rhombohedral TaNbCo3Cu (R3m), Ti substituting for Ta, substitution level 1/4 by DFT (r2SCAN) -> density of states within about 0.4 eV of the Fermi energy 1.245 states/eV per atom
monoclinic Pt4MgGa5 (Cm) by DFT (r2SCAN) -> average nearest-neighbor distance around Mg (CN = 6) 2.726 Å, average nearest-neighbor distance around Ga (CN = 6) 2.648 Å